Computed values

HSE06 on r²SCAN geometries gives an O atom (bonded to 1 In, 1 Ga and 1 Zn; 2.14 Å from the defect) at interstitial H (charge -1; as a hydroxyl; nearest metals Zn at 2.5 Å, Ga at 2.5 Å, Zn at 2.5 Å, Ga at 2.7 Å and Zn at 3.0 Å) in amorphous oxide with a metal composition of In:Ga:Zn = 1:3:6 (remark: such values missed their lab check; a learned potential made the glass; metals trap two of the electrons, and in HSE06 such forms are almost never as stable as charge +1; includes a lasting rearrangement of the glass) a ¹⁷O NMR quadrupolar coupling parameter C_Q of 4.71 MHz.
r2SCAN gives an O atom (bonded to 2 In and 1 Ga at 1.86 to 2.14 Å) in a-In-Ga-O (cation ratio In:Ga = 3:1) (defect-free, quenched sample 8) (remark: such values missed their lab check; a learned potential made the glass) a ¹⁷O NMR quadrupolar coupling parameter C_Q of 5.07 MHz and an electric field gradient asymmetry parameter of 0.66.